DFT results

- (0001)-oriented β-phase Si3N4 with surface densities of 6.0 F/nm² and 6.0 NH/nm², onto which 1.3 HF/nm² have then adsorbed, 1.50 nm² cell: r2SCAN+rVV10 (remark: a rebuilt layer, which a real surface needn't reach; from a provisional projection) initial mean ICOHP of intact N–Si backbonds, surface N later bonded to 1 added H -8.19 eV, ⟨ICOHP⟩ of intact N–Si backbonds, after modification, surface N with 1 added H -8.73 eV
- silicon (111) surface, fully chlorine-terminated with one Cl per top Si atom, after adsorbing 3.5 Cl per nm², 1.15 nm² cell: r2SCAN+rVV10 (remark: a rebuilt layer, which a real surface needn't reach; from a provisional projection) average ICOHP of the intact Si–Si back bonds before surface modification, for a lifted surface Si that binds 1 added Cl -5.52 eV, ⟨ICOHP⟩ of intact backbonds to Si after modification (lifted surface Si bound to 1 added Cl) -5.18 eV
- initially bare NiSi(010), in the setting Pnma, whose b is the shortest axis, after adsorbing 10.6 Br per nm², 1.13 nm² cell: r2SCAN+rVV10 (remark: a rebuilt layer, which a real surface needn't reach; from a provisional projection; the starting surface has a lower form) initial mean ICOHP of intact Ni–Si backbonds, surface Ni later bonded to 1 added Br -2.11 eV, ⟨ICOHP⟩ of intact Ni–Si backbonds, after modification, surface Ni with 1 added Br -2.24 eV
- 4H-SiC(0001), with one H on each top Si atom, after adsorbing 8.1 H per nm², 0.98 nm² cell: r2SCAN+rVV10 (remark: a rebuilt layer, which a real surface needn't reach; from a provisional projection; on the hexagonally stacked one of this polytype's two terraces) initial mean ICOHP of intact C–Si backbonds, surface C later bonded to 1 added H -7.08 eV, ⟨ICOHP⟩ of intact C–Si backbonds, after modification, surface C with 1 added H -7.29 eV
- initially bare Si0.5Ge0.5(100), with buckled dimers (p(2×2)), after adsorbing 4.9 HF per nm², 1.23 nm² cell: r2SCAN+rVV10 (remark: a rebuilt layer, which a real surface needn't reach; from a provisional projection; one random arrangement of the alloy) average ICOHP of the intact Si–Si back bonds before surface modification, for a lifted surface Si that binds 3 added F -5.91 eV, ⟨ICOHP⟩ of intact backbonds to Si after modification (lifted surface Si bound to 3 added F) -6.35 eV
- initially bare α-quartz SiO2(0001), closed by siloxane bridges, after adsorbing 7.0 HCl per nm², 1.44 nm² cell: r2SCAN+rVV10 (remark: a rebuilt layer, which a real surface needn't reach; from a provisional projection) initial mean ICOHP of intact O–Si backbonds, surface O later bonded to 1 added H -9.01 eV, ⟨ICOHP⟩ of intact O–Si backbonds, after modification, surface O with 1 added H -9.19 eV